First-principles data

- nonpolar orthorhombic Pbcn polymorph of HfO₂ at an Sn cation fraction of 18.8%, fully relaxed, single Hf₂₆Sn₆O₆₄ SQS: DFT-PBEsol (remark: not checked against measurements) shortest edge of the pseudocubic cell 4.890 Å, middle edge of the pseudocubic cell 5.201 Å, longest edge of the pseudocubic cell 5.713 Å
- HfO₂ in the tetragonal P42/nmc phase with 6.25% lanthanum and 3.12% molybdenum substitution on the cation sublattice, fully relaxed, single Hf₂₉La₂MoO₆₄ SQS: DFT-r2SCAN (remark: not checked against measurements; the tetragonal cell is distorted, and is tetragonal only on average) shortest edge of the pseudocubic cell 5.115 Å, middle edge of the pseudocubic cell 5.127 Å, longest edge of the pseudocubic cell 5.229 Å